{"formula": "zirconium orthosilicate (ZrSiO4)", "sg": "I-4m2, no. 119", "xc": "HSE06@PBE", "computed minimum direct energy gap [eV]": 5.260}